Computed values

- Ru₂LaB₂, (010) film, ≈9 Å thick, La → Y substitution at the outermost La sites: DFT-PBEsol work function Φ 4.3 eV
- trigonal GaCo₃Ti₂ (space group P3̄m1), (101̄0) facet, 7.1-Å-thick slab: r²SCAN+rVV10 (remark: doubtful) work function Φ 4.2 eV
- hexagonal Zn₅Au (space group P6̄2m), (101̄0) facet, 12.4-Å-thick slab: r²SCAN+SOC work function Φ 3.9 eV
- orthorhombic In₂Ni (space group Fddd), (010) facet, 11.7-Å-thick slab: HSE12 work function Φ 4.0 eV
- MnAu2Ag6 (space group C2/m), (100) surface, 11.7 Å film: DFT (LDA) work function Φ 4.6 eV
- hexagonal Fe₃Sc₂Si (space group P6₃/mmc), (101̄0) facet, 4.2-Å-thick slab: DFT-HSE06 work function Φ 3.1 eV
- tetragonal Co₂LuGe₂ (space group I4/mmm), (100) facet, 3.9-Å-thick slab: DFT-HSE06 work function Φ 4.4 eV
- cubic Zn₂NiRh (space group Fm3̄m), (110) facet, 4.1-Å-thick slab: DFT-r2SCAN work function Φ 4.7 eV
- AlAuNiZr, (10-10) film, ≈11 Å thick, Au → Pd substitution at the outermost Au sites: OFR2 work function Φ 3.7 eV
- trigonal ScYSe₂ (space group P3̄m1), (101̄0) facet, 9.9-Å-thick slab: DFT-HSE06 work function Φ 3.4 eV
- orthorhombic SnPbSe₂ (space group Cmmm), (100) facet, 10.6-Å-thick slab: HISS (remark: doubtful) work function Φ 4.4 eV
- tetragonal TaHfSi (space group I4/mmm), (001) facet, 7.2-Å-thick slab: DFT-r2SCAN work function Φ 3.3 eV
- Ag5Al3, (100) film, about 9 Å thick ({103} on the underlying tetragonal axes), with Cu for the outermost Ag: DFT-r2SCAN work function Φ 4.4 eV
- monoclinic RbO₂F₂ (space group C2/m), (100) facet, 13.3-Å-thick slab: HSEsol work function Φ 6.8 eV
- orthorhombic AgYSi (space group Pnma), (100) facet, 14.1-Å-thick slab: DFT-PBEsol work function Φ 2.4 eV
- rhombohedral PdIr₂Y₄ (space group R3̄m), (101̄1) facet, 8.2-Å-thick slab: DFT-HSE06 work function Φ 2.7 eV
- tetragonal SnPt₂MgSr (space group I4̄m2), (100) facet, 8.7-Å-thick slab: TM work function Φ 3.6 eV
- K2NiF4-type potassium tetrafluorocobaltate(II), (001) facet, 13.0-Å-thick slab: DFT-PBEsol work function Φ 2.7 eV
- PdAu2Cu2Zn2 (space group C2/m), (001) surface, 18.8 Å film: vdW-DF3-opt2 work function Φ 4.9 eV
- hexagonal Ni₃Nb (space group P6₃/mmc), (101̄0) facet, 8.8-Å-thick slab: DFT-r2SCAN work function Φ 4.5 eV
- TiTaAl4 (space group Cmcm), (010) surface, 18.2 Å film: DFT-r2SCAN work function Φ 4.2 eV
- trigonal PtSrBa (space group P3m1), (112̄0) facet, 6.6-Å-thick slab: DFT-r2SCAN work function Φ 2.5 eV
- rhombohedral Cu₂PdSc₄Mg (space group R3̄m), (112̄0) facet, 7.0-Å-thick slab: HSE12s work function Φ 3.7 eV
- IrCuB (space group Fdd2), (100) surface, 8.6 Å film: r²SCAN+SOC work function Φ 5.0 eV